Simulation summary

* the gas-phase reaction H2O + Si(OCH3)(OSiH3)3 → Si(OH)(OSiH3)3 + CH3OH, second reactant: a molecular model of a methoxy group; surface modeled: silica: PW6B95-D3(BJ)//ωB97X-D3(BJ) (remark: not checked against measurements) activation enthalpy at 298 K (from separated reactants, singlet path) 274.6 kJ/mol
* clean copper (100) surface, ordered monolayer of the thiol C4H10S (R-SH → RS* + ½ H2, R = butyl), coverage 3.94 molecules nm⁻², 1 per surface cell: rev-vdW-DF2 (remark: this kind of calculation missed its lab check; without the metal adatoms that real thiolates bind; such tilts were far too large) tilt of the tails from the surface normal 50 degrees
* amorphous In-Ga-Zn-O (In:Ga:Zn = 2:1:2), O atom (neighbours Zn at 1.98 Å (which has 4 O), Zn at 2.00 Å (4 O), In at 2.09 Å (5 O), Zn at 2.16 Å (5 O); 2.48 Å from the defect) at interstitial H (charge -1; as H on metal; nearest metals Zn at 1.5 Å, Zn at 1.9 Å, Zn at 2.3 Å, In at 2.7 Å and Zn at 3.3 Å): r2SCAN ΔSCF (remark: not checked against measurements; a learned potential made the glass; usually not the lowest form at this charge; includes a lasting rearrangement of the glass; without the cell's charged background, about 0.2 eV higher per unit of positive charge) core-level O 1s binding-energy shift (relative to its element's mean in the defect-free film) -0.64 eV
* amorphous In-Ga-O with In:Ga = 1:2, Ga atom (bonded to 4 O at 1.80 to 1.92 Å), undefected host, quenched structure no. 2: LAK on r2SCAN geometries (remark: such values missed their lab check; a learned potential made the glass) quadrupole coupling C_Q of ⁷¹Ga -18.9 MHz